Task: estimate the harmonic transition-state theory on rev-vdW-DF2 result for the loss of one I atom from adsorbed BHI to the Mo(321) surface, leaving BH* and I* (remark: this method missed its lab check on barriers).
Answer: log10 k$_{fwd}$ (s⁻¹) at 200 °C 12.4, log10 k$_{fwd}$ (s⁻¹) at 300 °C 12.4, log10 k$_{fwd}$ (s⁻¹) at 400 °C 12.5 and log10 of the reverse rate constant in s⁻¹ at 300 °C, per site at unit coverages -1.5

Task: estimate the harmonic transition-state theory on optB88-vdW//rev-vdW-DF2 result for cyclo[C(C(C)(CH$_2$))CHCHC(CH$_2$)CHCH]* → cyclo[C(C(C)(CH))CHCHC(CH$_2$)CHCH]* + H* on Ru(0001) (remark: the same calculation in rev-vdW-DF2 missed its lab check on barriers).
Answer: log10 k$_{fwd}$ (s⁻¹) at 200 °C 5.7, log10 k$_{fwd}$ (s⁻¹) at 300 °C 7.1, log10 k$_{fwd}$ (s⁻¹) at 400 °C 8.0 and log10 of the reverse rate constant in s⁻¹ at 300 °C, per site at unit coverages 8.3